compound & symmetry & method & remark & result \\
\hline
La4Ti2Zn2BiAs3O4 & Fmm2 & HSE & doubtful: it includes the strain energy of another functional's geometry & heat of formation -1.96 eV atom⁻¹ \\
rhombohedral Cr$_3$Ge$_2$Mo$_3$ & R32 & GGA-PBEsol & - & volume 13.3 Å³/atom \\